Simulation summary

AMSET without the carriers' screening of phonons (r2SCAN's bands fitted to HSE06's, with spin-orbit coupling) predicts that CuOTl in P21/m has a share of polar phonons in the pure crystal's scattering of electrons at 900 K of 94 %, a ratio of the best axis's peak power factor with electrons at 900 K by AMSET to the worst axis's at that doping of 5.2, a peak power factor with electrons at 900 K by AMSET along the best axis of 13.7 μW/(cm K²), a conductivity with 10¹⁹ electrons per cm³ at 900 K by AMSET of 9 S/cm and a mobility with 10¹⁹ electrons per cm³ at 900 K by AMSET of 6 cm²/(V s).